Q: What does r²SCAN+rVV10 give for CuLaP$_{2}$S$_{6}$ monolayer, CuInP$_{2}$S$_{6}$ structure type (relaxed from a polar start, dipole down) (remark: not checked against measurements; another form is lower than the polar one)?
A: The separation of the two outermost atomic planes is 3.38 Å, the 2D electric polarization along the upward surface normal is -0.360 pC/m and the electrostatic potential jump across the slab, top minus bottom vacuum is -0.041 V.